DFT (PBE) predicts that CdHgSTe (P2) (+3% biaxial strain in the (100) plane) has a hole mass (harmonic mean over directions) of 0.818 m_e, an energy relative to the unstrained cell of 8.379 meV/atom and a mean in-plane stress, positive in tension of 1.569 GPa.
vdW-DF-cx predicts that GeSi<sub>9</sub> (I-4m2, #119) has a hole mass (harmonic mean over directions) of 0.208 m_e.
DFT-LDA gives YCuSe<sub>2</sub> (P2<sub>1</sub>/c, #14) a hole mass (harmonic mean over directions) of 0.279 m_e.
DFT (PBE) predicts that Ba2Sb2O5 (P21/c) (remark: doubtful) has a hole mass (harmonic mean over directions) of 1.334 m_e.